The etch step (*O)2SiF2 + HF(g) + NH3(g) → (*O)SiF3 + *OH + NH3(g) (HF breaking the Si-O back bond, with NH3 as the proton's relay; once the site has reacted with 1 HF) on α-cristobalite SiO2(101) with 4.9 F per nm² (1.63 nm² cell) was studied in r²SCAN+rVV10 (remark: the saddle covers only a later part of the step), where its zero-point correction to the activation barrier (from the start of the path) equals -0.12 eV and its ZPE(TS) − ZPE(separated reactants) equals 0.14 eV.